Simulation summary

DFT (LDA) gives CrLaSe3 in R-3 (remark: doubtful: it includes the strain energy of another functional's geometry) a formation energy per atom of -1.1 eV per atom.
BEEF-vdW gives PdV2 in Cmmm a formation energy per atom of 0.0 eV per atom.
DFT (LDA) predicts that Al3B3Sb4As2 in P3m1 has a formation energy per atom of 0.2 eV per atom.
DFT-PBEsol predicts that AlIn2P3 in Cm has a formation energy per atom of -0.3 eV per atom.